Within rev-vdW-DF2//r2SCAN+rVV10, the etch step (*Ge)(*Si)SiF2 + HF(g) + H2O(g) → (*Si)SiF3 + *GeH + H2O(g) (HF breaking the Si-Ge back bond, with H2O as the proton's relay; once the site has reacted with 1 HF) on (100)-(2×1) Si₀.₅Ge₀.₅ with one H on each dimer atom (starting site geometry: one Si bound to F (1.60 Å), F (1.60 Å), Si (2.35 Å) and Ge (2.38 Å), cell area: 1.22 nm²) (remark: not checked against measurements; one random arrangement of the alloy) is found to have a total co-adsorption energy of the two molecules in the initial state, negative for binding of -0.75 eV, an energy of reaction between the separated reactants and the separated products of -0.90 eV, a reaction energy before product desorption, relative to the separated reactants of -0.94 eV and an energy change on desorption of the gaseous product of 0.04 eV. The etch step (*Si)(*SiH)SiF2 + HF(g) + NH3(g) → (*Si)SiF3 + *SiH2 + NH3(g) (HF breaking the Si-Si chain bond, with NH3 as the proton's relay; once the site has reacted with 1 HF) on Si(110), with one H on each top Si atom (1.25 nm² cell) was studied in r2SCAN+rVV10 (remark: not checked against measurements), where its energy change on co-adsorbing the two unreacted molecules (negative means bound) equals -1.00 eV, its net energy change from isolated reactants to isolated products equals -0.92 eV, its energy of the adsorbed products relative to the separated reactants equals -1.13 eV and its E_des of the gaseous product equals 0.21 eV. The etch step (*O)SiF3 + HF(g) + HF(g) → *OH + HF(g) + SiF4(g) (HF breaking the last Si-O back bond, with a second HF as the proton's relay; once the site has reacted with 1 HF) on a-SiO₂ with 4.1 F atoms/nm² (at the silicon atom originally bound to fluorine at 1.56, 1.57 and 1.57 Å and to oxygen at 1.61 Å, with the 1.61 Å bond being cleaved, 1.45 nm² slab model) was studied in r2SCAN+rVV10 (remark: not checked against measurements; one patch of a glass that a learned potential made; one site of one small amorphous model; the surface is metastable, as it has a lower form), where its energy change on co-adsorbing the two unreacted molecules (negative means bound) equals -0.85 eV, its net energy change from isolated reactants to isolated products equals -0.20 eV, its ΔE_rxn (separated reactants → separated products, best site found) equals -0.26 eV, its energy of the adsorbed products relative to the separated reactants equals -1.00 eV and its product desorption energy (total for both gas molecules) equals 0.80 eV. Within HSE06-D3(BJ)//r2SCAN+rVV10, the etch step (*N)2(*NH)SiH + HF(g) + H2O(g) → (*N)2(*NH)SiF + H2(g) + H2O(g) (HF replacing H, with H2O as the proton's relay) on β-Si3N4(0001) with 6.0 Si-H and 6.0 NH per nm² (surface unit cell of 1.50 nm²) (remark: not checked against measurements) is found to have a total co-adsorption energy of the two molecules in the initial state, negative for binding of -0.94 eV, an energy of reaction between the separated reactants and the separated products of -1.43 eV, a reaction energy before product desorption, relative to the separated reactants of -1.82 eV and a ΔE_des for both gaseous products of 0.39 eV. Within r2SCAN+rVV10, the etch step *Hf + *OH + HF(g) + H2O(g) → *Hf-F + H2O(g) + H2O(g) (HF turning OH into H2O, with H2O as the proton's relay) on hydroxylated m-HfO₂(001) [7.6 bridging OH nm⁻²] (surface unit cell of 1.06 nm²) (remark: not checked against measurements) is found to have a total co-adsorption energy of the two molecules in the initial state, negative for binding of -1.73 eV, an energy of reaction between the separated reactants and the separated products of 0.20 eV and a reaction energy before product desorption, relative to the separated reactants of -1.78 eV. Within r2SCAN+rVV10, the etch step *Ga + *NH + HCl(g) + H2O(g) → *Ga-Cl + *NH-H + H2O(g) (HCl splitting its H-Cl bond over Ga and NH, with H2O as the proton's relay) on GaN(101̄0) with each topmost Ga capped by one OH and each topmost N by one H (0.99 nm² supercell) (remark: not checked against measurements) is found to have an energy change on co-adsorbing the two unreacted molecules (negative means bound) of -1.13 eV, a net energy change from isolated reactants to isolated products of 0.83 eV, an energy of the adsorbed products relative to the separated reactants of 0.26 eV and an E_des of the gaseous product of 0.57 eV. The etch step *TiCl2 + *O + HF(g) + HF(g) → *TiCl2-F + *O-H + HF(g) (HF splitting its H-F bond over TiCl2 and O, with a second HF as the proton's relay) on surface-chlorinated rutile-type TiO₂(110) with Cl areal densities of 2.6 nm⁻² (terminal) and 2.6 nm⁻² (bridging) (reactant geometry around one Ti of the site: r(Ti-O) = 1.83, 1.84, 1.96, 2.01 Å, r(Ti-Cl) = 2.47, 2.50 Å, in-plane cell area 1.15 nm²) was studied in HSE06-D3(BJ)//r2SCAN+rVV10 (remark: not checked against measurements; includes the strain of a crowded layer; sensitive to the slab's thickness), where its total co-adsorption energy of the two molecules in the initial state, negative for binding equals -1.71 eV. Within HSE06-D3(BJ)//r2SCAN+rVV10, the etch step *Sr + *OH + HF(g) + H2O(g) → *Sr-F + H2O(g) + H2O(g) (HF turning OH into H2O, with H2O as the proton's relay, with its F going to Sr) on hydroxylated tetragonal SrTiO3(001), SrO-ended, with 3.3 OH that bridge two Sr and 3.3 lattice OH per nm² (1.21 nm² cell) (remark: not checked against measurements; the surface is metastable, as it has a lower form) is found to have a total co-adsorption energy of the two molecules in the initial state, negative for binding of -1.54 eV, an energy of reaction between the separated reactants and the separated products of -0.75 eV, a reaction energy before product desorption, relative to the separated reactants of -2.32 eV and a ΔE_des for both gaseous products of 1.57 eV. Within rev-vdW-DF2//r2SCAN+rVV10, the etch step (*C)3Si(OH) + HF(g) + HF(g) → (*C)2SiF(OH) + *CH + HF(g) (HF breaking the Si-C back bond, with a second HF as the proton's relay) on 4H-SiC(0001), with one OH on each top Si atom (0.98 nm² cell) (remark: not checked against measurements; on the hexagonally stacked one of this polytype's two terraces) is found to have an energy change on co-adsorbing the two unreacted molecules (negative means bound) of -0.97 eV, a net energy change from isolated reactants to isolated products of 1.60 eV, a ΔE_rxn (separated reactants → separated products, best site found) of 1.48 eV, an energy of the adsorbed products relative to the separated reactants of 1.18 eV and an E_des of the gaseous product of 0.42 eV.